Computed values

At the r2SCAN+rVV10 level, the reaction Ge2H6(g) → GeH3* + GeH3* (dissociative adsorption; GeH3 goes to the B atom and GeH3 to the Ge atom) at the two atoms of one dimer (bare Ge and bare B) on otherwise H-terminated Ge(001)-(2×1) (2.56 nm² cell) (remark: not checked against measurements; other bonds change too; the product isn't quite the equation's) shows a reaction energy from separated reactants to product of -0.76 eV.
According to r2SCAN+rVV10//rev-vdW-DF2, CH$_3$CH$_2$CH$_2$CH* → CH$_3$CH$_2$CH$_2$C* + H* on Co/Si-terminated CoSi$_2$(110) (remark: not checked against measurements) has a reaction energy E$_{rxn}$, non-interacting separate adsorbates of 0.23 eV.
At the optB88-vdW//rev-vdW-DF2 level, the surface reaction AlClI$_3$* → AlClI$_2$* + I* on aluminum-terminated D023-ZrAl$_3$(110) (remark: this method puts whole depositions too far uphill) shows a reaction energy E$_{rxn}$, non-interacting separate adsorbates of -1.16 eV.
According to optB88-vdW//rev-vdW-DF2, the reaction TaHCp2* → TaH(Cp)* + (Cp)* on N-terminated ε-TaN(10-11) (remark: this method puts whole depositions too far uphill; an adsorbate's ring lies on the surface, and has nearly left its metal) has a reaction energy E$_{rxn}$, non-interacting separate adsorbates of -0.67 eV.